Within DFT (PBEsol), the band of the Si-N stretch of NH2 bonded to Si (4 modes per cell) at the reacting site before the step N-H* + HfCl4 → N-HfCl3* + HCl on silicon (100)-(2×1) surface with one NH$_2$ group and one hydrogen atom per dimer and the groups lined up on one side of the row (cell area 1.2 nm²) (remark: not checked against measurements; rough, from few k-points) is found to have an infrared intensity per cell, sum of the two in-plane polarizations of 120 km/mol.